{"compound": "BN", "space_group": "Fmm2", "system": "+2.4% uniaxial strain along [100], other dimensions held", "method": "rev-vdW-DF2", "effective mass of electrons [mₑ]": 0.49}
{"compound": "BaSrO2", "space_group": "Imma", "system": "P-1 order", "method": "DFT (PBEsol)", "volume per atom [Å^3/atom]": 19.5}
{"compound": "tetragonal N2 Sr2 Zn1", "space_group": "#139", "system": "(100) in-plane biaxial strain of +2%", "method": "GLLB-SC", "remark": "doubtful", "reciprocal of the direction-averaged inverse hole effective mass [mₑ]": 0.984}
{"compound": "rhombohedral C2 N2 Ti3 V1", "space_group": "#160", "method": "DFT (PBEsol)", "volume per atom [Å^3/atom]": 9.3}
{"compound": "trigonal C8 Ge1 Si7", "space_group": "#156", "system": "+0.75% shear, axes [1-100] and [0001]", "method": "HSE06@PBE", "calculated minimum direct band gap [eV]": 4.370}
{"compound": "CuAu-type InGaAs2", "system": "(001) in-plane biaxial strain of -1.5%", "method": "r2SCAN meta-GGA", "calculated minimum direct band gap [eV]": 0.339, "expt.": "unstrained Ga0.5In0.5As (alloy, F-43m): band gap 0.75 eV"}
{"compound": "cubic Ca1 K1 O6 Ta1 Zr1", "space_group": "#216", "method": "SevenNet-l3i5 (machine-learned potential)", "softest optical mode frequency at q = 0 (negative if unstable) [cm^-1]": -164.3}
{"compound": "trigonal Re1 S2 Se2 Sn1", "space_group": "#156", "method": "DFT-LDA", "N(E) within ~0.2 eV of EF [states/eV per atom]": 0.524}
{"compound": "Zr4Fe6AlSb", "space_group": "P-3m1", "system": "spins alternating (0001) planes", "method": "DFT (PBEsol)", "net magnetization [μB per atom]": 0.00}
{"compound": "Sr2H2ClBr", "space_group": "P4mm", "method": "SevenNet-l3i5 (machine-learned potential)", "volume per atom [Å^3/atom]": 21.3}
{"compound": "rhombohedral Ca2 Cl1 N1", "space_group": "#166", "system": "uniaxial [0001] strain of -3%, laterally clamped", "method": "DFT (PBE)", "calculated minimum direct band gap [eV]": 2.226}
{"compound": "monoclinic In1 O7 Sc1 Si2", "space_group": "#5", "method": "DFT (PBE)", "calculated energy band gap [eV]": 3.48}